bare Mo(110) vs. a-SiO$_{2}$ (4.1 OH/nm²), initial uptake of TaCl5 after the inhibitor aniline (100 Pa; a layer with a one-molecule gap in each cell wherever it stays), precursor partial pressure 10 Pa
functional: transition-state theory on rev-vdW-DF2//r2SCAN+rVV10 (no better than guessing on published processes)
remark: this method missed its lab check on sticking probabilities; first steps on ideal surfaces, not a film's selectivity; one patch of a glass that a learned potential made; the slab has a lower form; this approach missed its lab check on selectivity; uptake on Mo(110) may be too high
lg of the substrate-to-substrate uptake rate ratio, Mo(110) divided by SiO$_{2}$, T = 250 °C: 0.4
lg of the substrate-to-substrate uptake rate ratio, Mo(110) divided by SiO$_{2}$, T = 400 °C: 0.8
lg of the substrate-to-substrate uptake rate ratio, Mo(110) divided by SiO$_{2}$, T = 550 °C: 1.0